Calculated properties

## otherwise H-covered Si(001)-2×1, band of the rock of SiH3 bonded to Ge (2 modes per cell) at the reacting site after the step SiH3CH3(g) → SiH3* + CH3* (at neighbouring atoms of two dimers in one row (bare Ge and bare Ge)), 2.4 nm² cell
DFT-PBEsol results
remark: not checked against measurements; the product may have lower forms
IR intensity per cell with the field normal to the surface: 0.7 km/mol

## amorphous In-Ga mixed oxide with a molar In-to-Ga ratio of 1:1, O atom (bonded to 2 In and 1 Ga; 3.34 Å from the defect) at interstitial H (charge +1; as a hydroxyl; nearest metals In at 2.7 Å, In at 2.7 Å, In at 2.8 Å, Ga at 3.0 Å and Ga at 3.4 Å)
DFT-r2SCAN results
remark: such values missed their lab check; a learned potential made the glass; the sign means little, as η is near 1
C_Q(¹⁷O): 4.56 MHz
EFG asymmetry parameter η: 0.90

## Co substituting for Al at the coincidence interface of Al-terminated θ-CuAl2(001) with TiN(001), one solute atom per 0.72 nm², matched at 1:4 surface cells, rotated by 0°, TiN strained by 0.3% and 0.3%
DFT-PBEsol results
remark: the same calculation in r2SCAN missed its lab check; an idealized interface, with no sites tried inside the TiN
ΔW_sep per solute atom (Rice-Wang), solute on the CuAl2 fracture surface, negative for embrittlement: 0.62 eV

## initially bare amorphous InGaZnO4, then modified (O replaced by 2 F: 7.7 per nm²), recoil ejection of InF from the surface, kick along the outward normal to the group InF as a whole with ligands that it shared with its neighbours, which has 2 In-O, 3 In-F and 1 F-Zn bonds to the surface and whose In lies 1.78 Å below the highest atom, 1.16 nm² cell at 0 K, one trajectory after a recoil of 9.486 eV, the departing fragment being the kicked atoms with any ligands that hung on them, less any that have broken away
r2SCAN molecular dynamics results
remark: may be off, as the trajectory didn't conserve energy well; a learned potential made the glass
E_⊥ of the departing fragment at 15.22 fs: 8.10 eV
E_⊥ of the departing fragment at 31.8 fs: 6.20 eV
E_⊥ of the departing fragment at 48.55 fs: 4.99 eV
E_⊥ of the departing fragment at 66.69 fs: 3.80 eV
E_⊥ of the departing fragment at 90.94 fs: 2.42 eV
E_⊥ of the departing fragment at 121.6 fs: 1.42 eV

## gaseous Pt(NH2)3Cp
PBE0-D3(BJ)//ωB97X-D3(BJ) results
remark: a ground state's spin is unsure
singlet–triplet energy difference (triplet minus singlet): 7.7 kJ/mol

## rhombohedral BaTiO3 (space group R3m), Pt on Ba's site, with the pure elements as reservoirs
rev-vdW-DF2 with HSE06 band edges results
remark: not checked against measurements
E_form (E_F at midgap): 8.18 eV
preferred defect charge q with the electron chemical potential at mid-gap: 0.00 e

## Sb in place of one Ti atom 0.2 Å below the TiN(100) surface, Sb relaxes off the site
RPBE on rescaled rev-vdW-DF2 geometries results
remark: the same calculation in rev-vdW-DF2 missed its lab check on pure metals
reaction energy of Sb-for-Ti substitution by SbH3 gas, with 3/2 H2(g) and solid Ti as by-products: 3.18 eV
energy of segregation from the corresponding site 4.2 Å deep to this site (negative if favorable): -3.62 eV

## monoclinic ZrO2, defect pair of zirconium-site silicon and zirconium-site niobium, charge -1, spin 1, about C1 symmetry, nucleus: O with 3 Zr at 2.15 to 2.22 Å and 1 Nb at 2.30 Å, 2.3 Å from the atom with the most spin
r2SCAN on HSE06 geometries results
remark: in a test radical the isotropic part was over 25% off the all-electron value
a_iso(¹⁷O): -0.66 MHz
¹⁷O anisotropic HFCC A_aniso (A∥ = A_iso + 2A_aniso): 0.84 MHz

## monoclinic HfO2, defect pair of an interstitial lithium atom and hafnium-site aluminum, charge +1, spin 1/2, about C1 symmetry, nucleus: Al with 5 O at 1.82 to 1.95 Å and 1 Li at 2.41 Å, part of the defect, 1.9 Å from the atom with the most spin
DFT-HSE06 results
remark: the isotropic part lacks core polarization
isotropic hyperfine parameter a for ²⁷Al: -12.0 MHz
b(²⁷Al) = (A_∥ − A_iso)/2: 0.75 MHz

## 4H-SiC, defect pair of an interstitial hydrogen atom and silicon-site vanadium, 4H polytype, charge 0, spin 1, on the quasi-cubic site of Si, about Cs symmetry, nucleus: Si with 4 C at 1.84 to 1.89 Å, 3.12 Å from the atom with the most spin, mean of 2 alike
PBEsol on HSE06 geometries results
remark: the isotropic part lacks core polarization
isotropic part of the ²⁹Si hyperfine tensor: -6.61 MHz
²⁹Si dipolar hyperfine coupling T (A∥ = a_iso + 2T): -0.59 MHz

## amorphous In-Ga-Zn oxide (In:Ga:Zn = 1:4:1), Ga atom (bonded to 5 O at 1.87 to 1.99 Å), defect-free, quenched sample 6
HSE06 on r2SCAN geometries results
remark: such values missed their lab check; a learned potential made the glass
C_Q(⁷¹Ga): -7.9 MHz

## gas-phase dissociative ionization e⁻ + LaCl3(NMe3) → LaCl3⁺ + NMe3 + 2 e⁻
r2SCAN-D4//ωB97X-D3(BJ) results
remark: not checked against measurements
thermochemical reaction threshold ΔE(0 K): 11.31 eV

## corundum (Al2O3), aluminum-site molybdenum, charge +1, spin 1, about C1 symmetry, nucleus: Al with 6 O at 1.82 to 2.01 Å, 2.87 Å from the atom with the most spin
DD-PBE0 on HSE06 geometries results
²⁷Al C_Q: -2.73 MHz
integrated spin magnetization in the atom's Voronoi volume: 0.002 electrons

## CH2CH adsorbed on the Al/Cu-terminated (001) surface of η2-CuAl, indexed with b < c < a
rev-vdW-DF2 results
remark: this method missed its lab check
formation energy ΔE_f with respect to gaseous CH4 and H2: 2.01 eV

## alpha-quartz SiO2, defect pair of a vacancy on the silicon sublattice and silicon-site phosphorus, net spin 2 μB at charge +1 and 1 μB at charge 0
DD-r2SCAN results
mass-weighted displacement ΔQ between charge states +1 and 0: 8.49 amu^½ Å
largest atom displacement on changing charge state, +1/0: 1.21 Å

## BN (space group F-43m), diffusion of nitrogen-site oxygen via nitrogen vacancies, path: the lowest for long-range travel, charge +2
DFT-PBEsol results
remark: the pair may not be bound; not checked against measurements
migration barrier: 6.78 eV

## single W adatom on Cu(111) with Ru in a quarter of its top layer
DFT-PBEsol results
remark: not checked against measurements; the adatom is metastable, as it's lower once it enters or rearranges the surface; the added element's arrangement is assumed
minimum activation energy for surface diffusion by hopping: 0.419 eV
E_a (exchange mechanism, adatom with surface atom): 0.972 eV

## MgAl2O4 spinel (space group Fd-3m), interstitial W
DFT-HSE06 results
remark: a lower state may be missing; the guest may have taken a host atom's site; this method missed its lab check
highest stable charge state: 6 e

## PbTiO3 with the perovskite structure, (110) film at 0% biaxial strain, space group P1, pseudocubic axes a ≤ b, single domain at 0 K and fixed strain
r2SCAN+rVV10 with PBEsol's Born charges and ε∞ results
remark: this method missed its lab check; the cell is polar, so this may be a frozen ferroelectric's response
large-signal out-of-plane permittivity over ±1 MV/cm: 82.5
through-thickness polarization induced by a 1 MV/cm field (polarity with the weaker response): 6.44 μC cm⁻²
energy stored per unit volume at a through-thickness field of 1 MV/cm of the stiffer polarity: 3.13 J/cm³

## Hf(NMe2)4 adsorbed on Ge(111), with one H on each top Ge atom, coverage 0.80 per nm², intact
ωB97M-V//r2SCAN+rVV10 results
remark: not checked against measurements
E_ads (negative for stable adsorption): -0.73 eV

## amorphous LaAlO3, reaction La-O + HBr → La-Br + H-O of one molecule with one La-O bond, at one 2.36 Å bond picked as typical, with the attacked La bonded to 8 O, and the leaving O to 4 La at angles of 106°, 106° and 112° to the bond
PBE0-D3(BJ) on r2SCAN+rVV10 geometries results
remark: a learned potential made the glass
calculated Γ-point band gap of the cell before the molecule is introduced: 5.87 eV

## isolated Fe adatom on Ni(111) at an A step (square microfacet)
r2SCAN+rVV10 results
remark: this method missed its lab check on barriers
migration barrier on the upper terrace, by hopping: 0.079 eV
diffusion barrier for hopping along the lower step edge: 0.366 eV
step-descent barrier by hopping, from the upper step edge: 0.705 eV
ES barrier for descent by hopping, E_saddle(step) − E_saddle(terrace): 0.754 eV
step-edge exchange barrier for downward transport, referenced to the adatom at the upper edge: 0.426 eV
saddle-point energy for step descent by exchange relative to the terrace-diffusion saddle point: 0.474 eV

## Ru(EtCp)2 adsorbed on Ru(10-15) precovered with 5.9 O per nm², 1.69 nm² cell
r2SCAN+rVV10//rev-vdW-DF2 results
remark: the same calculation in rev-vdW-DF2 missed its lab check on clean surfaces; the layer rearranges into a higher form than its reference, and a lower one may exist; an adsorbate's ring lies on the surface, and has nearly left its metal; an adsorbed state may be short-lived; the search may have missed a lower arrangement of the layer
adsorption energy (negative values indicate binding): -2.39 eV
change in adsorption energy relative to the clean surface (positive = weaker binding): 1.25 eV

## V_Si + 2 H near the Si4O5N2/Si(001) interface, 1.0 Å into the Si from interface 1
DFT-HSE06 results
remark: one site in one model
total spin magnetization in charge state +2: 0.00 μ_B

## NiSi2 (space group Fm-3m), Sc on Si's site
RPBE on r2SCAN geometries results
remark: not checked against measurements
solution energy of Sc relative to bulk Sc and bulk Si: -0.57 eV

## decomposition of SiH3CH3* to SiH2CH3* + H* over silicon-terminated TaSi2(10-12) with preadsorbed tantalum (17.7 atoms/nm²), 1.53 nm² cell
rev-vdW-DF2 results
remark: this method missed its lab check on clean surfaces' barriers; it may split as it lands; the layer has a lower arrangement that the search missed; further bonds break past the saddle
forward activation barrier from the adsorbed reactant: 0.30 eV

## CH3C(CH3)O* + O* → CH3C(CH2)O* + OH* step on the (110) surface of W
harmonic transition-state theory on r2SCAN+rVV10//rev-vdW-DF2 results
remark: the same calculation in rev-vdW-DF2 missed its lab check on barriers
log10 k_fwd (s⁻¹ per site, unit coverages) at 200 °C: -0.9
log10 k_fwd (s⁻¹ per site, unit coverages) at 300 °C: 1.4
log10 k_fwd (s⁻¹ per site, unit coverages) at 400 °C: 3.0
log10 k_b (s⁻¹ per site, unit coverages) at 300 °C: 6.2

## (Y, Ta):Hf0.5Zr0.5O2, antipolar orthorhombic Pbca, Y/(all cations) = 6.25%, Ta/(all cations) = 6.25%, clamped to the polar phase's (001) plane at -2% biaxial strain, in its own lowest orientation, one quasi-random Hf14Zr14Y2Ta2O64 cell
r2SCAN+rVV10 results
remark: not checked against measurements
relative energy with respect to the ferroelectric Pca2_1 film: -46.4 meV per formula unit

## shorted metal-ferroelectric-metal structure of Pca2_1 HfO2(111) with Ru(0001) as top and bottom electrodes, 6 cation planes thick, hcp Ru strained to fit the film, abrupt single-domain model, polarization counted from cubic fluorite, polarized from bottom to top, with one O vacancy just under cation plane 2 from the bottom (by its place in the cubic fluorite), on a site that is threefold in the bulk, one per 45 Å², neutral cell, planes counted from the interface that the polarization points away from
r2SCAN+rVV10 results
remark: not checked against measurements; the defect may be spread over several sites
out-of-plane polar cation–anion displacement in cation layer 1: -0.17 Å
out-of-plane polar cation–anion displacement in cation layer 2: 0.14 Å
out-of-plane polar cation–anion displacement in cation layer 3: 0.16 Å
out-of-plane polar cation–anion displacement in cation layer 4: 0.18 Å
out-of-plane polar cation–anion displacement in cation layer 5: 0.18 Å
out-of-plane polar cation–anion displacement in cation layer 6: 0.23 Å

## amorphous In-Ga-Zn oxide (In:Ga:Zn = 2:1:2), O atom (neighbours Zn at 1.98 Å (which has 4 O), In at 2.11 Å (6 O), In at 2.14 Å (3 O); 3.4 Å from the defect) at an O vacancy holding one H (charge 0; as H on metal; the missing O was bonded to 2 In and 1 Ga; nearest metals Ga at 1.6 Å, In at 1.7 Å, Ga at 3.3 Å, In at 3.4 Å and Zn at 3.5 Å)
DFT-r2SCAN results
remark: not checked against measurements; a learned potential made the glass; it may ionize in a larger cell; this form is never the stable one in HSE06
one-third of the trace of the ¹⁷O hyperfine tensor: -39.1 MHz
¹⁷O hyperfine principal value (smallest in magnitude): -26.4 MHz
¹⁷O HFC tensor principal value of intermediate magnitude: -27.0 MHz
¹⁷O hyperfine coupling A_zz (largest-magnitude principal value): -63.9 MHz

## bixbyite In2O3 (space group Ia-3), Co on In's site, on the In site with 6 O neighbours at a mean 2.18 Å, net spin 1 μB at charge +1 and 2 μB at charge 0, in a metastable form at charge 0
DFT-r2SCAN results
remark: a lower electronic state was found; such energies were too low in their lab check
optical ionization energy (vertical) for electron detrapping from charge 0: 1.36 eV

## wurtzite GaN (space group P63mc), defect pair of gallium-site scandium and gallium-site germanium, charge +1, atom: Sc with 4 N at 2.05 to 2.10 Å, part of the defect
r2SCAN ΔSCF results
remark: such values missed their lab check, which had only other elements
Sc 2p core-level binding energy shift relative to substitutional Sc on the Ga site in charge state 0: 0.51 eV
initial-state Sc 2p binding-energy shift with respect to the Sc_Ga defect with charge 0: 0.52 eV
core-hole screening contribution to the Sc 2p binding-energy shift with respect to substitutional Sc_Ga with charge 0: -0.01 eV